First-principles data

PET-OMat-S (machine-learned potential) predicts that a neutral N vacancy (V_N) (site 3 of 5) in Ga6N5As (space group Cm) (24-atom cell, chemical potentials of the pure elements) has a ΔEf of 2.54 eV.
DFT-PBEsol gives neutral interstitial Te (Te_i) in SnTe2 (space group P-3m1) (27-atom host supercell) a largest host-atom relaxation distance of 2.353 Å.